## Ru3Pt5 (space group C2/m), neutral Ru-on-Pt antisite (next to 7 Pt and 5 Ru), 24-atom cell, Ru-rich
optB88-vdW results
remark: doubtful: it includes the strain energy of another functional's geometry
formation energy: -0.17 eV

## Ti₂ZrS₆ (titanium zirconium sulfide) (space group #164), neutral S-site vacancy (VS) (site 1 of 3), 36-atom cell, from the pure elements
r²SCAN+D3(BJ) results
formation energy: 3.72 eV

## ZrVSe₄ (zirconium vanadium selenide) (space group #7), neutral Se-site vacancy (v_{Se}) (site 4 of 4), 24-atom cell, from the pure elements
DFT (PBEsol) results
formation energy: 1.23 eV

## sulvanite-type Cu₃TaSe₄ (space group #215), neutral Cu-site vacancy (VCu), 32-atom cell, from the pure elements
DFT (r2SCAN) results
formation energy: 1.06 eV

## Sc₃GaAl₄N₈ (scandium gallium aluminum nitride) (space group #166), neutral N-site vacancy (VN) (next to 3 Al and 3 Sc), 32-atom cell, from the pure elements
DFT (PBE) results
formation energy: 3.90 eV

## orthorhombic SiSe₂, neutral Si-site vacancy (VSi), under +1.5% of biaxial strain in the (100) plane, 36-atom cell, Se-rich
MACE-MPA-0+D3(BJ) (machine-learned potential) results
formation energy: 1.67 eV

## ordered Cu₃Sn₀.₅Ge₀.₅ (space group #25), neutral Cu-site vacancy (VCu) (site 4 of 4), 32-atom cell, from the pure elements
SevenNet-l3i5 (machine-learned potential) results
formation energy: 0.28 eV

## YAl₃O₆ (yttrium aluminum oxide) (space group #146), neutral Al-site vacancy (VAl) (site 1 of 3), 40-atom cell, from the pure elements
DFT (PBE) results
remark: doubtful: it includes the strain energy of another functional's geometry
formation energy: 11.19 eV

## ordered MgS₀.₈₇₅Se₀.₁₂₅ (space group #156), neutral Mg-site vacancy (VMg) (site 7 of 8), 48-atom cell, from the pure elements
AM05 results
remark: doubtful: it includes the strain energy of another functional's geometry
formation energy: 6.05 eV

## Zr₂CN (space group #123), neutral C self-interstitial (Cᵢ), 32-atom cell, from the pure elements
PET-OMat-S (machine-learned potential) results
formation energy: 4.42 eV

## NbSiC₂ (space group #186), neutral Nb-site vacancy (VNb), 32-atom cell, from the pure elements
DFT-LDA results
formation energy: 3.89 eV

## alpha-MoSi2 (space group I4/mmm), neutral C interstitial, 27-atom cell, Si-rich
DFT-LDA results
remark: doubtful: it includes the strain energy of another functional's geometry
formation energy: 4.25 eV

## AlInPSb (space group #25), neutral Al-site vacancy (VAl), 32-atom cell, from the pure elements
DFT (PBEsol) results
formation energy: 2.65 eV

## cuprite (Cu₂O), neutral O self-interstitial (Oᵢ), 24-atom cell, O-rich
DFT (PBE) results
formation energy: 0.23 eV

## beta-Ga₂Se₃, neutral Se-site vacancy (VSe) (site 3 of 3), 30-atom cell, Se-rich
MS2 results
remark: doubtful: it includes the strain energy of another functional's geometry
formation energy: 2.64 eV

## Ga6Al2P7As (space group P3m1), neutral Ga vacancy (site 5 of 6), 48-atom cell, from the pure elements
MACE-MPA-0 (machine-learned potential) results
formation energy: 3.18 eV